Simulation summary

## Y₅C (R-3m, no. 166), Va_Y× defect (site 3 of 3), supercell of 24 atoms, under yttrium-rich conditions
r2SCAN results
formation energy E_f: 2.10 eV

## ordered KLiS₀.₅Se₀.₅ (P4mm, no. 99), S_Se× defect, 24-atom supercell, referenced to the pure elements
SCAN results
remark: doubtful: it includes the strain energy of another functional's geometry
formation energy E_f: -0.19 eV

## CaAg₅ (F-43m, no. 216), Va_Ca× defect, supercell of 24 atoms, under calcium-rich conditions
r2SCAN results
remark: doubtful
formation energy E_f: 2.39 eV

## Ga8P3As4Sb (Pm), neutral Ga vacancy (site 3 of 8), 32-atom cell, from the pure elements
PBEsol results
remark: doubtful
formation energy E_f: 2.51 eV